{"compound": "orthorhombic LaCoRh", "space_group": "Imma", "system": "keeping the LaIrRh lattice", "method": "r2SCAN", "magnetization M [μB per atom]": 0.4}
{"compound": "wurtzite MgSe", "space_group": "P63mc", "system": "ε_[1-100] = +0.75%, uniaxial", "method": "r2SCAN", "strain averaged over the two transverse directions [%]": -0.255}